* FeNi3S4 [P-43m, #215]: r2SCAN density 4.39 g/cm³, energy above competing phases 43 meV/atom, cohesive energy 4.26 eV/atom, states at Fermi level 0.50 per eV per atom
* Fm-3m MgO(100) on I-4 Cu2ZnGeTe4(001): r²SCAN+rVV10 with HSE06 band edges valence offset (film less substrate) -2.50 eV, conduction offset (film less substrate) 3.80 eV
* Ca(001) on anti-rutile-structured Ti2N(110): r²SCAN+rVV10 work of separation 1.71 J/m², work of adhesion (at most twice the metal's surface energy) 1.10 J/m², contact angle 0 degrees, spacing 1.68 Å
* P63/mmc LiNbO2(0001) on R-3m LiRhO2(0001): r²SCAN+rVV10 with HSE06 band edges valence offset (film less substrate) 1.68 eV, conduction offset (film less substrate) 0.655 eV
* Mo0.5W0.5S2/ZrSe2 van der Waals heterostructure: r²SCAN+rVV10 binding energy 15.6 meV/Å², spacing 3.40 Å, interface dipole -0.0354 eV
* P4/nmm LaOF(100) on P42/mnm SnO2(100): r²SCAN+rVV10 with HSE06 band edges valence offset (film less substrate) 0.489 eV, conduction offset (film less substrate) 4.03 eV
* Tl on a Si(001) substrate: r²SCAN with HSE06 band edges electron barrier 0.662 eV, hole barrier 0.457 eV
* orthorhombic MgSiN2(100) on top of cubic Ge(100): r²SCAN+rVV10 work of separation 1.63 J/m², shortest distance across 1.89 Å, interface dipole -0.314 eV
* 1L-SnSe2 on a Zn(0001) electrode: r²SCAN+rVV10 unrelaxed work of separation 0.694 J/m², spacing 2.82 Å, work function of the contact 4.33 eV, change of vacuum level on adding the sheet 0.736 eV
* cubic TiN(100) on top of cubic NaBr(100): r²SCAN+rVV10 shortest distance across 3.14 Å, interface dipole 0.664 eV
* tetragonal WB(001) on top of stannite Cu2CdGeTe4(001): r²SCAN+rVV10 (remark: this method failed a lab check: work of separation) work of separation 1.35 J/m²
* TiP [P63/mmc], (10-12) surface: r2SCAN surface energy 1.73 J/m²
* interface of ZnSe with ZnS0.5625Te0.4375 on ZnSe(001): HSE06+SOC electron barrier from the first layer into the second 0.324 eV, hole barrier from the first layer into the second -0.450 eV, computed first layer's gap 2.32 eV, computed second layer's gap 2.20 eV
* Pmmn RuB2(100) on P6422 TaSi2(0001): r²SCAN+rVV10 work of separation 3.93 J/m², shortest distance across 2.13 Å, contact potential 0.841 eV
* Cr(110) on rhombohedral oxyfluoride-structured YOF(0001): r²SCAN+rVV10 with HSE06 band edges electron barrier 2.25 eV
* tetragonal AgAuF4(110) on top of tetragonal BaTiO3(110): r²SCAN+rVV10 work of separation 0.862 J/m², shortest distance across 2.10 Å, interface dipole -0.796 eV
* C15 YRh2(100) on top of tetragonal CaMoO4(001): r²SCAN+rVV10 shortest distance across 2.18 Å, interface dipole -0.0188 eV
* A15 Nb3Te(110) on top of hexagonal Ti2InN(0001): r²SCAN+rVV10 work of separation 4.03 J/m², shortest distance across 2.38 Å, contact potential -1.33 eV
* hexagonal Nb2GaC(10-10)/cubic CdTe(110) Schottky contact: r²SCAN+rVV10 with HSE06 band edges (remark: this method failed a lab check: a barrier's change between two metals on one substrate) electron barrier 0.0337 eV, hole barrier 1.26 eV
* P63mc InN(10-10) on Fd-3m Si(110): r²SCAN+rVV10 with HSE06 band edges valence offset (film less substrate) -1.10 eV, conduction offset (film less substrate) -1.53 eV
* cubic ZrO2(111) on top of hexagonal ZnO(10-10): r²SCAN+rVV10 work of separation 1.33 J/m², shortest distance across 1.96 Å, interface dipole 0.409 eV
* Pnma Sr2Sn(100) on F-43m SiGe(110): r²SCAN+rVV10 with HSE06 band edges valence offset (film less substrate) -0.0202 eV, conduction offset (film less substrate) -0.501 eV
* hexagonal Pd2Si(11-21) on top of orthorhombic Si2N2O(100): r²SCAN+rVV10 shortest distance across 1.69 Å
* amorphous AlPO4 on 4H-SiC: r2SCAN (remark: a learned potential made the glass) insulator density 2.14 g/cm³, insulator's optical permittivity 2.07
* P63mc BeO(11-20) on P42/mnm SnO2(100): r²SCAN+rVV10 with HSE06 band edges valence offset (film less substrate) 0.345 eV, conduction offset (film less substrate) 7.09 eV
* monoclinic HfSe3(001) on top of cubic ErNiSb(110): r²SCAN+rVV10 work of separation 1.23 J/m², shortest distance across 2.34 Å, interface dipole 0.956 eV
* Mo0.25W0.75Te2/MoS2 van der Waals heterostructure: r²SCAN+rVV10 binding energy 17.7 meV/Å², spacing 3.63 Å, interface dipole -0.110 eV
* CoMn6Ru [Cmmm, #65]: r2SCAN formation energy -0.14 eV per atom
* Ru(0001) on BaO-terminated cubic perovskite-structured BaSnO3(001): r²SCAN+rVV10 with HSE06 band edges electron barrier -0.277 eV
* NbSi2 on an AlP(001) substrate: r2SCAN interface energy 1.50 J/m²
* fcc Al(111) on top of tetragonal MoO2(101): r²SCAN+rVV10 work of separation 2.12 J/m², shortest distance across 1.83 Å
* P4/mmm CoPt(001) on Fm-3m NiO(100): r²SCAN+rVV10 with HSE06 band edges (remark: this method failed a lab check: a barrier's change between two metals on one substrate) electron barrier 2.51 eV, hole barrier 2.11 eV